Calculated properties

rhombohedral InGaZnO$_{4}$ (R3m) with Re substituting for 11.1% of the Ga (1.4×10²¹ dopants per cm³), non-SOC calculation, crystal with distinct Ga and Zn layers, ordered array of charge-neutral dopants, local symmetry C$_{s}$, undoped lattice constants from r2SCAN; HSE06 on r2SCAN geometries (remark: not checked against measurements; another form is close in energy, and other methods may prefer it); first moment of the minority-spin Re d-derived conduction-band level, measured from the VBM 5.53 eV; E$_{min}$ − E$_{VBM}$ of the minority-spin Re d level in the conduction band 5.27 eV; maximum energy of the minority-spin Re d level within the conduction band above the VBM 5.75 eV; fractional occupation of the conduction-band Re d level in the minority spin channel 0.0 %; Re character of the minority-spin Re d resonance in the conduction band 71 %